InGa2B2Bi5 (R3m, No. 160) was studied in DFT (PBEsol), where its volume equals 28.1 Å³/atom.
ordered Na0.5K0.5Cl (R-3m, No. 166) was studied in hybrid DFT (HSE06), where its volume equals 27.0 Å³/atom.
Zr2MoAu (Fm-3m) was studied in DFT (LDA), where its volume equals 18.1 Å³/atom.
IrCuZnSn (I-4m2) was studied in optPBE-vdW, where its volume equals 15.7 Å³/atom.